PET-OMat-S (machine-learned potential) gives tetragonal MgNiSi (space group P4/nmm, No. 129) (remark: without LO-TO splitting) a highest phonon wavenumber at q = 0 (without LO–TO splitting) of 340 1/cm.
PET-MAD-S 1.6 (machine-learned potential) predicts that monoclinic ordered In0.6Al0.4P (space group C2/m, No. 12) (remark: without LO-TO splitting) has a highest phonon wavenumber at q = 0 (without LO–TO splitting) of 299 1/cm.
MACE-MPA-0 (machine-learned potential) gives tetragonal ScZrS (space group P4/nmm, No. 129) (remark: without LO-TO splitting) a highest phonon wavenumber at q = 0 (without LO–TO splitting) of 277 1/cm.
MACE-MPA-0 (machine-learned potential) predicts that monoclinic Pd5Ni7 (space group C2/m, No. 12) (remark: without LO-TO splitting) has a highest phonon wavenumber at q = 0 (without LO–TO splitting) of 245 1/cm.
DFT (PBEsol) predicts that orthorhombic CaRu2Ga3 (space group Cmcm, No. 63) (remark: without LO-TO splitting) has a highest phonon wavenumber at q = 0 (without LO–TO splitting) of 322 1/cm.
PET-OMat-S+D3(BJ) (machine-learned potential) gives rhombohedral ordered Cd0.8Zn0.2S (space group R3m, No. 160) (remark: without LO-TO splitting) a highest phonon wavenumber at q = 0 (without LO–TO splitting) of 323 1/cm.
PET-OMat-S (machine-learned potential) gives tetragonal SrAgGe3 (space group I4mm, No. 107) (remark: without LO-TO splitting) a highest phonon wavenumber at q = 0 (without LO–TO splitting) of 207 1/cm.
PET-OMAD-S (machine-learned potential) gives monoclinic ordered Cd0.4Zn0.6S0.2Se0.8 (space group C2, No. 5) (remark: without LO-TO splitting) a highest phonon wavenumber at q = 0 (without LO–TO splitting) of 300 1/cm.
DFT (PBEsol) gives hexagonal LaScNiP2 (space group P63mc, No. 186) (remark: without LO-TO splitting) a highest phonon wavenumber at q = 0 (without LO–TO splitting) of 317 1/cm.
PET-OMat-S (machine-learned potential) predicts that CaScZnGa (space group F-43m) (remark: without LO-TO splitting) has a highest phonon wavenumber at q = 0 (without LO–TO splitting) of 210 1/cm.
DFT (PBEsol) predicts that monoclinic Ir2NiGe4 (space group C2/m, No. 12) (remark: without LO-TO splitting) has a highest phonon wavenumber at q = 0 (without LO–TO splitting) of 285 1/cm.
DFT (PBEsol) gives rhombohedral LiVSe2 (space group R3m, No. 160) (remark: without LO-TO splitting) a highest phonon wavenumber at q = 0 (without LO–TO splitting) of 362 1/cm.
MACE-MPA-0 (machine-learned potential) predicts that orthorhombic RuCo4Ni (space group Amm2, No. 38) (remark: without LO-TO splitting) has a highest phonon wavenumber at q = 0 (without LO–TO splitting) of 242 1/cm.
DFT (PBEsol) predicts that orthorhombic ordered AlP0.4As0.2Sb0.4 (space group Imm2, No. 44) (remark: without LO-TO splitting) has a highest phonon wavenumber at q = 0 (without LO–TO splitting) of 419 1/cm.
PET-OMat-S+D3(BJ) (machine-learned potential) gives monoclinic BiIn3S6 (space group P21/m, No. 11) (remark: without LO-TO splitting) a highest phonon wavenumber at q = 0 (without LO–TO splitting) of 334 1/cm.
MACE-MPA-0 (machine-learned potential) predicts that tetragonal HfZr3VN5 (space group I4mm, No. 107) (remark: not the ground state; without LO-TO splitting) has a highest phonon wavenumber at q = 0 (without LO–TO splitting) of 584 1/cm.
PET-MAD-S 1.6+D3(BJ) (machine-learned potential) gives trigonal CaMg5P4 (space group P-3m1, No. 164) (remark: without LO-TO splitting) a highest phonon wavenumber at q = 0 (without LO–TO splitting) of 369 1/cm.
DFT (PBEsol) predicts that monoclinic ordered GeS0.5Se0.25Te0.25 (space group P21/m, No. 11) (remark: without LO-TO splitting) has a highest phonon wavenumber at q = 0 (without LO–TO splitting) of 213 1/cm.
PET-OMat-S (machine-learned potential) predicts that orthorhombic MgInBi (space group Pnma, No. 62) (remark: without LO-TO splitting) has a highest phonon wavenumber at q = 0 (without LO–TO splitting) of 179 1/cm.
MACE-MPA-0 (machine-learned potential) predicts that monoclinic CoTiRhSe4 (space group Cm, No. 8) (remark: without LO-TO splitting) has a highest phonon wavenumber at q = 0 (without LO–TO splitting) of 265 1/cm.
DFT (PBEsol) predicts that hexagonal Ru2CoNi (space group P-6m2, No. 187) (remark: without LO-TO splitting) has a highest phonon wavenumber at q = 0 (without LO–TO splitting) of 294 1/cm.
MEAM (force field) gives monoclinic V2Pd5 (space group C2/c, No. 15) (remark: without LO-TO splitting) a highest phonon wavenumber at q = 0 (without LO–TO splitting) of 254 1/cm.
DFT (PBEsol) predicts that Ti4AuAsN2 (space group P-6m2) (remark: without LO-TO splitting) has a highest phonon wavenumber at q = 0 (without LO–TO splitting) of 579 1/cm.
EAM (force field) gives tetragonal NiAu4 (space group I4/m, No. 87) (remark: without LO-TO splitting) a highest phonon wavenumber at q = 0 (without LO–TO splitting) of 146 1/cm.